Y3Pd [Pnma]
functional: DFT-r2SCAN
solar-weighted absorptance of a planar surface: 44 %
localized surface plasmon resonance quality factor −ε1/ε2 at 633 nm: 0.20
optical reflectance for 633 nm light: 56 %
light transmittance τv of a layer of thickness 10 nm under daylight illumination: 29 %
reflectance difference between polarizations at 633 nm: 13 points
ratio of the second-largest to the largest principal plasma energy: 0.93

tetragonal Ir₄GeP [P4/mmm, No. 123]
functional: DFT-r2SCAN
solar-weighted absorptance of a planar surface: 30 %
localized surface plasmon resonance quality factor −ε1/ε2 at 800 nm: 3.30
optical reflectance for 800 nm light: 89 %
light transmittance τv of a layer of thickness 10 nm under daylight illumination: 46 %
reflectance difference between polarizations at 800 nm: 1 points

cubic LuCu [Pm3̄m, No. 221]
functional: DFT-r2SCAN
solar-weighted absorptance of a planar surface: 34 %
localized surface plasmon resonance quality factor −ε1/ε2 at 555 nm: 0.42
optical reflectance for 555 nm light: 45 %
light transmittance τv of a layer of thickness 10 nm under daylight illumination: 54 %
reflectance difference between polarizations at 555 nm: 0 points
ratio of the second-largest to the largest principal plasma energy: 1

FeB-type YPt [Pnma, No. 62]
functional: DFT-r2SCAN
solar-weighted absorptance of a planar surface: 45 %
localized surface plasmon resonance quality factor −ε1/ε2 at 633 nm: 0.00
optical reflectance for 633 nm light: 42 %
light transmittance τv of a layer of thickness 10 nm under daylight illumination: 33 %
reflectance difference between polarizations at 633 nm: 10 points
ratio of the second-largest to the largest principal plasma energy: 0.94

tetragonal Au₂Ga₂Sb [I4/mmm, No. 139]
functional: DFT-r2SCAN
solar-weighted absorptance of a planar surface: 24 %
localized surface plasmon resonance quality factor −ε1/ε2 at 633 nm: 0.88
optical reflectance for 633 nm light: 72 %
light transmittance τv of a layer of thickness 10 nm under daylight illumination: 18 %
reflectance difference between polarizations at 633 nm: 21 points
ratio of the second-largest to the largest principal plasma energy: 1

tetragonal YB₅C [P4mm, No. 99], wavelength: 633, thickness: 10
functional: DFT-PBEsol
solar-weighted absorptance of a planar surface: 39 %
light transmittance τv of a layer of thickness 10 nm under daylight illumination: 54 %
bandwidth of hyperbolic dispersion: 0.00 eV
reflectance difference between polarizations at 633 nm: 30 points

cubic NbRu₃C [Pm3̄m, No. 221]
functional: DFT-r2SCAN
solar-weighted absorptance of a planar surface: 41 %
localized surface plasmon resonance quality factor −ε1/ε2 at 633 nm: 0.00
optical reflectance for 633 nm light: 58 %
light transmittance τv of a layer of thickness 10 nm under daylight illumination: 8 %

HfMoTe [P4/nmm]
functional: r2SCAN+rVV10
solar-weighted absorptance of a planar surface: 49 %
localized surface plasmon resonance quality factor −ε1/ε2 at 1064 nm: 0.00
optical reflectance for 1064 nm light: 54 %
light transmittance τv of a layer of thickness 10 nm under daylight illumination: 24 %
reflectance difference between polarizations at 1064 nm: 16 points

SrRhSn2 [Cmcm]
functional: DFT-r2SCAN
solar-weighted absorptance of a planar surface: 47 %
localized surface plasmon resonance quality factor −ε1/ε2 at 633 nm: 0.00
optical reflectance for 633 nm light: 41 %
light transmittance τv of a layer of thickness 10 nm under daylight illumination: 40 %

monoclinic Nb₂Te₃ [C2/m, No. 12]
functional: r2SCAN+rVV10
solar-weighted absorptance of a planar surface: 55 %
a* minus b* in the CIE L*a*b* colour space: 0.00

orthorhombic Zr₃AlC [Cmcm, No. 63]
functional: DFT-r2SCAN
solar-weighted absorptance of a planar surface: 50 %
localized surface plasmon resonance quality factor −ε1/ε2 at 532 nm: 0.00
optical reflectance for 532 nm light: 44 %
light transmittance τv of a layer of thickness 10 nm under daylight illumination: 31 %
reflectance difference between polarizations at 532 nm: 12 points
ratio of the second-largest to the largest principal plasma energy: 0.56

tetragonal BaCdSb₂ [I4/mmm, No. 139]
functional: r2SCAN+rVV10
solar-weighted absorptance of a planar surface: 55 %
localized surface plasmon resonance quality factor −ε1/ε2 at 532 nm: 0.00
optical reflectance for 532 nm light: 35 %
light transmittance τv of a layer of thickness 10 nm under daylight illumination: 46 %
reflectance difference between polarizations at 532 nm: 7 points